{"formula": "Ca3Ir2Ge4", "sg": "C2/m, No. 12", "xc": "r2SCAN", "absorption cross section per unit volume of a small sphere in water from 400 to 700 nm [μm²/μm³]": 16, "absorption cross section per unit volume of a small sphere in water from 700 to 1350 nm [μm²/μm³]": 6.4}
{"formula": "CaLaC4", "sg": "C2/m", "xc": "r2SCAN", "absorptive part of the interband relative permittivity at 3 eV": 1.1, "absorptive part of the interband relative permittivity at 5 eV": 2.8}
{"formula": "La2NiZrS5", "sg": "Cmc21, No. 36", "xc": "r2SCAN", "mean net atomic charge of La from Bader analysis [e]": 1.87, "mean net atomic charge of Ni from Bader analysis [e]": 0.26, "mean net atomic charge of Zr from Bader analysis [e]": 1.99, "mean net atomic charge of S from Bader analysis [e]": -1.20}
{"formula": "BaScSe2F", "sg": "P4/mmm, No. 123", "xc": "r2SCAN with spin–orbit coupling", "energy separation of the spin-split valence bands [meV]": 0.00, "k-linear spin-splitting coefficient of the valence band [eV Å]": 0.00, "CB spin splitting [meV]": 0.00, "k-linear conduction-band spin-splitting coefficient [eV Å]": 0.00}